DFT results

Within r²SCAN0, trigonal Ba₉Ca₁₇SnO₂₇ (P3m1, trigonal) is found to have a density of 4.74 g/cm3 and an energy relative to competing phases of 129 meV/atom.

monoclinic CaInF₅ (C2/c, monoclinic) was studied in DFT (r2SCAN), where its density equals 3.68 g/cm3, its energy relative to competing phases equals 32 meV/atom and its cohesive energy E_c equals 4.64 eV atom⁻¹.

triclinic Ag₃CuTa₈F₄₈ (P1̄, triclinic) was studied in r²SCAN+D4, where its density equals 5.32 g/cm3 and its energy relative to competing phases equals 1 meV/atom.

Chevrel-phase Mo₃Se₄ was studied in r²SCAN+rVV10, where its density equals 6.70 g/cm3, its energy relative to competing phases equals 55 meV/atom, its cohesive energy E_c equals 4.71 eV atom⁻¹ and its electronic DOS g(E_F) equals 0.66 per eV per atom. Experiment gives it a density of 6.8 g/cm³ (X-ray density from lattice parameters).

Within r²SCAN+U, Cs2Cu3NiF10 (P-1) is found to have a density of 4.78 g/cm3 and an energy relative to competing phases of 0 meV/atom.

MnCoP (Pnma) was studied in DFT (r2SCAN), where its density equals 7.10 g/cm3, its energy relative to competing phases equals -103 meV/atom, its cohesive energy E_c equals 4.42 eV atom⁻¹ and its electronic DOS g(E_F) equals 0.29 per eV per atom.

Within DFT (r2SCAN), monoclinic Cd₃Ga₂Te₆ (C2, monoclinic) is found to have a density of 5.58 g/cm3, an energy relative to competing phases of 18 meV/atom and a cohesive energy E_c of 2.53 eV atom⁻¹.

orthorhombic Ta₃Nb₂Ru (Imma, orthorhombic) was studied in DFT (r2SCAN), where its density equals 13.42 g/cm3, its energy relative to competing phases equals 14 meV/atom, its cohesive energy E_c equals 7.38 eV atom⁻¹ and its electronic DOS g(E_F) equals 0.77 per eV per atom.

monoclinic trimolybdenum phosphide (C2/m, monoclinic) was studied in DFT (r2SCAN), where its density equals 9.06 g/cm3, its cohesive energy E_c equals 5.29 eV atom⁻¹ and its electronic DOS g(E_F) equals 0.656 per eV per atom. When Mo3P (tetragonal, I-42m) is measured, the density is 9.14 g/cm³.

Within r²SCAN+rVV10, La4Ir2Br (R-3m) is found to have a density of 7.66 g/cm3, an energy relative to competing phases of 27 meV/atom, a cohesive energy E_c of 5.83 eV atom⁻¹ and an electronic DOS g(E_F) of 0.59 per eV per atom.

orthorhombic calcium titanium oxide was studied in DFT (r2SCAN), where its density equals 4.05 g/cm3, its energy relative to competing phases equals -32 meV/atom and its cohesive energy E_c equals 6.51 eV atom⁻¹. In the lab, CaTiO3 (Pnma) shows a density of 4.044 g/cm³ (perovskite, at STP).

Within r²SCAN+D4, monoclinic Nb₄Rh₂Te₁₃ (C2/m, monoclinic) is found to have a density of 6.90 g/cm3, an energy relative to competing phases of 40 meV/atom and an electronic DOS g(E_F) of 0.16 per eV per atom.

Within DFT (r2SCAN), SiO2 (Ibam) is found to have a density of 2.57 g/cm3, an energy relative to competing phases of -386 meV/atom and a cohesive energy E_c of 6.47 eV atom⁻¹. In experiments on SiO2 (hexagonal), the density is 2650 kg/m³ (298 K). In experiments on SiO2 (phase not stated), the cohesive energy is 6.43 eV per atom (heats of formation).

hexagonal gallium iodate (P6₃, hexagonal) was studied in DFT (r2SCAN), where its density equals 5.15 g/cm3, its energy relative to competing phases equals -44 meV/atom and its cohesive energy E_c equals 3.10 eV atom⁻¹.

tetragonal rubidium tetrafluorobromate(III) (I4/mcm, tetragonal) was studied in r²SCAN+U, where its density equals 3.41 g/cm3 and its energy relative to competing phases equals -63 meV/atom.

Within r²SCAN+rVV10, LuGa(BO3)2 (R-3) is found to have a density of 6.12 g/cm3, an energy relative to competing phases of 5 meV/atom and a cohesive energy E_c of 6.58 eV atom⁻¹.

Within DFT (r2SCAN), Mg3Mo2O9 (Pnma) (no spin) is found to have a density of 3.44 g/cm3 and a cohesive energy E_c of 5.53 eV atom⁻¹.

monoclinic RbIn₃S₅ (P2/m, monoclinic) was studied in r²SCAN+rVV10, where its density equals 4.44 g/cm3, its energy relative to competing phases equals -7 meV/atom and its cohesive energy E_c equals 3.66 eV atom⁻¹.

Within DFT (r2SCAN), orthorhombic Ta₄InC₂ (Cmcm, orthorhombic) is found to have a density of 13.95 g/cm3, an energy relative to competing phases of 260 meV/atom, a cohesive energy E_c of 7.40 eV atom⁻¹ and an electronic DOS g(E_F) of 0.42 per eV per atom.

tetragonal AgCuZnGeTe₄ (I4̄, tetragonal) was studied in r²SCAN+rVV10, where its density equals 6.00 g/cm3, its energy relative to competing phases equals 25 meV/atom, its cohesive energy E_c equals 3.06 eV atom⁻¹ and its electronic DOS g(E_F) equals 0.04 per eV per atom.

trigonal NbAl₁₅C₈ (P3m1, trigonal) was studied in DFT (r2SCAN), where its density equals 3.11 g/cm3, its energy relative to competing phases equals 254 meV/atom, its cohesive energy E_c equals 5.06 eV atom⁻¹ and its electronic DOS g(E_F) equals 0.16 per eV per atom.

Within DFT (r2SCAN), cubic barium polonide (Fm3̄m, cubic) is found to have a density of 6.16 g/cm3, an energy relative to competing phases of -281 meV/atom and a cohesive energy E_c of 3.99 eV atom⁻¹. Measurements on it find a density of 6.3 g/cm³ (halite type).

Within DFT (PBEsol), hexagonal Nb₄AlC₂ (P6₃/mmc, hexagonal) is found to have a density of 7.11 g/cm3, an energy relative to competing phases of -16 meV/atom and an electronic DOS g(E_F) of 0.30 per eV per atom.

double perovskite Y₂CoMnO₆ was studied in DFT (r2SCAN), where its density equals 5.92 g/cm3, its energy relative to competing phases equals -8 meV/atom and its cohesive energy E_c equals 6.18 eV atom⁻¹.

Au32N (Pm-3m) (no spin) was studied in DFT (r2SCAN), where its density equals 18.31 g/cm3, its cohesive energy E_c equals 3.33 eV atom⁻¹ and its electronic DOS g(E_F) equals 0.309 per eV per atom.

Within DFT (r2SCAN), tetragonal KSrBi₂ (P4/mmm, tetragonal) is found to have a density of 5.88 g/cm3, an energy relative to competing phases of 36 meV/atom, a cohesive energy E_c of 2.52 eV atom⁻¹ and an electronic DOS g(E_F) of 0.30 per eV per atom.

Within DFT (r2SCAN), YPtP (P-6m2) is found to have a density of 9.16 g/cm3, an energy relative to competing phases of -70 meV/atom, a cohesive energy E_c of 5.91 eV atom⁻¹ and an electronic DOS g(E_F) of 0.36 per eV per atom.

Within DFT (r2SCAN), monoclinic NaTaSiO₅ (C2/c, monoclinic) is found to have a density of 5.32 g/cm3, an energy relative to competing phases of -18 meV/atom and a cohesive energy E_c of 6.43 eV atom⁻¹.

Within r²SCAN+rVV10, orthorhombic Sc₆Pt₅ (Immm, orthorhombic) is found to have a density of 10.09 g/cm3, an energy relative to competing phases of 26 meV/atom, a cohesive energy E_c of 6.28 eV atom⁻¹ and an electronic DOS g(E_F) of 0.52 per eV per atom.

Within r²SCAN+rVV10, rhombohedral Ba₂NiRh (R3m, rhombohedral) is found to have a density of 5.49 g/cm3, an energy relative to competing phases of -2 meV/atom, a cohesive energy E_c of 3.94 eV atom⁻¹ and an electronic DOS g(E_F) of 0.33 per eV per atom.

Within DFT (r2SCAN), orthorhombic YZn₃P₃ (Cmcm, orthorhombic) is found to have a density of 4.65 g/cm3 and a cohesive energy E_c of 3.42 eV atom⁻¹.

orthorhombic CuAlSnS₄ (Imma, orthorhombic) was studied in r²SCAN+rVV10, where its density equals 4.27 g/cm3, its energy relative to competing phases equals -16 meV/atom and its cohesive energy E_c equals 4.17 eV atom⁻¹. Experimentally, CuAlSnS4 (α, cubic) has a density of 4.171 g/cm³ (calculated from X-ray cell).